Calculated properties

r²SCAN predicts that Bi2O3 (P-3m1) has a calculated density of 6.36 g/cm^3. In experiments on Bi2O3 (α, P21/c), the density is 9.4 g/cm³ (X-ray density).